First-principles data

Ru2IrCo [P-6m2], Pt substituting for Co, 12.5% Pt
functional: HSE03
remark: doubtful: the cells may be in different spin or electronic states, so their differences needn't come from the stated change
spin polarization ratio near the Fermi energy: -1.08 %
net μ_spin per cell: 19.51 μ_B

LiIrF6 [#148], Ca_Li, 1 in 4
functional: MS0
spin polarization ratio near the Fermi energy: -94.79 %
net μ_spin per cell: 7 μ_B
maximum local spin moment: 1.243 μ_B

Heusler Co2FeSi, Sb_Si, 1 in 8
functional: optPBE-vdW
remark: doubtful
spin polarization ratio near the Fermi energy: -66.44 %

EuMg2Sb2 [#164], neutral Mg_Eu, 30-atom cell
functional: r2SCAN
spin polarization ratio near the Fermi energy: 97.63 %
net μ_spin per cell: 35 μ_B
maximum local spin moment: 6.586 μ_B

MnCo2Sn [Fm-3m], Fe substituting for Co, 1 in 16
functional: optPBE-vdW
remark: doubtful: the average over energy may be far from the value at the Fermi level itself, and can even change the other way
spin polarization ratio near the Fermi energy: 50.13 %

IrCo2Ga [F-43m], (110) surface, 4.1 Å film
functional: HSE12s
remark: doubtful
spin polarization ratio near the Fermi energy: 14.91 %

Mg2MnAu9 [#123]
functional: r2SCAN
spin polarization ratio near the Fermi energy: -11.74 %
maximum local spin moment: 4.479 μ_B

Co2Ag2Cu3 [#8], Au_Ag (next to 4 Ag, 5 Co and 3 Cu), 1 in 10
functional: HSE06
remark: doubtful: the cells may be in different spin or electronic states, so their differences needn't come from the stated change
spin polarization ratio near the Fermi energy: -21.16 %
net μ_spin per cell: 19.61 μ_B
maximum local spin moment: 2.243 μ_B

FeZn2(0 0 1) [#63], 10.5 Å film
functional: r2SCAN+rVV10
remark: doubtful
spin polarization ratio near the Fermi energy: -42.76 %

Co3Zn(11-20) [#187], 7.5 Å film
functional: PBEsol
remark: doubtful
spin polarization ratio near the Fermi energy: -67.72 %

Cr23C6-type Fe23B6
functional: PBEsol
spin polarization ratio near the Fermi energy: -4.59 %
maximum local spin moment: 2.489 μ_B

La8Rh5Co [#82], Mn_Rh (site 1 of 2), 1 in 10
functional: HSE12
spin polarization ratio near the Fermi energy: -10.12 %
net μ_spin per cell: 6.339 μ_B
maximum local spin moment: 4.652 μ_B